Computed values

r²SCAN run on RhCuAl₂ in P4/mmm finished: hyperbolic window width = 0.00 eV, average interband contribution to Im(ε) in the 800–2500 nm range = 24
r²SCAN shifted to the HSE06 gap run on hexagonal Pu₂O₃ finished: calculated onset energy in excess of the band gap Eg = 0.08 eV, threshold energy for direct absorption of 10 per micrometer = 2.31 eV, α_direct at λ = 589 nm = 0.00 per μm, ideal solar cell efficiency η (thickness L = 0.5 μm, direct absorption) = 16.7 %
r²SCAN+rVV10 run on MgSn₄As₅ in P3m1 finished: Sn 5s projected DOS at the Fermi level (states/eV per Sn atom) = 0.030, Sn 5p projected DOS at the Fermi level (states/eV per Sn atom) = 0.041, As 4s projected DOS at the Fermi level (states/eV per As atom) = 0.011, As 4p projected DOS at the Fermi level (states/eV per As atom) = 0.15
r²SCAN run on K₂ZrRe₂N₆ in C2/m finished: b-axis hole effective mass = 1.1 m_0, hole mass along the a-axis = 1.5 m_0, hole effective mass perpendicular to the ab plane = 11 m_0